Computed values

| crystal | symmetry | system | method | remark | result |
|---|---|---|---|---|---|
| SiC | P63mc | O on C's site at the triple Shockley stacking fault (5,3) on (0001), 4H polytype, Zhdanov numbers counted towards the Si face, charge 0 | PBEsol on rescaled r²SCAN geometries (VASP) | not checked against measurements; a lower structure may be missing | segregation energy E_seg from a cubic site in the bulk to the site nearest the stacking-fault plane (negative values indicate attraction) -0.382 eV; E_seg at the lowest-energy site near the fault (referenced to the cubic site in the bulk, negative means bound) -0.644 eV |
| substitutional Co at a site 0.7 Å below the Ru(10-10) surface | - | - | rev-vdW-DF2 | this method missed its lab check on pure metals; its moment differs between functionals, so its structure may too; reference state: its moment differs between functionals, so its structure may too; reference state: a lower magnetic state may have been missed | segregation energy relative to the equivalent site 4.6 Å below the surface (negative if this site is favored) -0.18 eV |
| ZrN | #225 | substitutional W on the Zr site at the coherent (111) twin boundary with the mirror plane on the cation layer | RPBE on r²SCAN geometries | not checked against measurements; the reference site may not be converged | E_seg at the site nearest the fault plane, negative for binding -0.027 eV; segregation energy to the near-fault site favored by r2SCAN, though not by this method, with negative values indicating binding -0.009 eV |
| ZnS | #216 | Te_S at the ISF on the (111) plane, net charge 0 e | r²SCAN | not checked against measurements | E_seg at the site nearest the fault plane, negative for binding -0.003 eV; segregation energy at the lowest-energy site near the fault (negative = bound) -0.005 eV; change in fault energy per 1% of sites, estimated for a dilute random solid solution 0.2 mJ/m² |
| Ge_Si in ScSi(010) (Sc-terminated, site depth 2.1 Å) | - | cell axes ordered c < a < b | r²SCAN+rVV10 on rescaled rev-vdW-DF2 geometries | the same calculation in rev-vdW-DF2 missed its lab check on pure metals; run without spin, though it may be magnetic; reference state: run without spin, though it may be magnetic | segregation energy relative to the equivalent site 5.4 Å below the surface (negative if this site is favored) 0.00 eV |
| Ta substituted for one N atom in the top plane of the N-terminated ε-TaN(10-11) surface | - | structural relaxation displaces tantalum from the site | rev-vdW-DF2 | this method missed its lab check on pure metals; reference state: metastable, as a structure with a displaced host atom lies over 1 eV lower | segregation energy relative to the equivalent site 4.8 Å below the surface (negative if this site is favored) -6.23 eV |
| Os | #194 | Sc substituting for Os at the I2 intrinsic stacking fault on (0001) | PBEsol on r²SCAN geometries | not checked against measurements | E_seg at the site nearest the fault plane, negative for binding -0.647 eV |
| InP | #216 | Li in an interstitial site at the coherent twin boundary with (111) twin plane, rotational twin, charge state +1 | PBEsol on rescaled r²SCAN geometries (VASP) | not checked against measurements; uncertain by about 0.005 eV from the potential step across the fault | minimum segregation energy over sites in the planar fault, for the side of the polar fault on which the defect has the lower energy, negative if bound to the fault 0.005 eV; dopant segregation energy at the most favorable site near the fault, taken from the side of the polar fault with the lower dopant energy, negative values meaning segregation is favored -0.005 eV |
| Ti in place of one Co atom in the top plane of the Co/Si-terminated CoSi2(110) surface | - | - | BEEF-vdW on rescaled rev-vdW-DF2 geometries | the same calculation in rev-vdW-DF2 missed its lab check on pure metals; reference state: metastable, as the impurity lies lower away from the site | segregation energy relative to the equivalent site 3.8 Å below the surface (negative if this site is favored) -1.53 eV |
| Hf | #194 | (0001) intrinsic stacking fault of type I2 with an C interstitial | r²SCAN | not checked against measurements | defect–fault interaction energy at the energetically preferred fault site, negative if attractive -0.119 eV |
| BP | #216 | Li in an interstitial site at the coherent twin boundary with (111) twin plane, rotational twin, charge state +1 | r²SCAN (VASP) | not checked against measurements; uncertain by about 0.005 eV from the potential step across the fault | minimum segregation energy over sites in the planar fault, for the side of the polar fault on which the defect has the lower energy, negative if bound to the fault -0.001 eV |
| Nb in place of one Si atom 1.4 Å below the Si-terminated MnP-type RhSi(011) surface | - | axes b < a < c | BEEF-vdW on rescaled rev-vdW-DF2 geometries | the same calculation in rev-vdW-DF2 missed its lab check on pure metals; a whole plane shifted sideways, so it may depend on the slab's size; reference state: a whole plane shifted sideways, so it may depend on the slab's size | segregation energy relative to the equivalent site 4.2 Å below the surface (negative if this site is favored) -0.18 eV |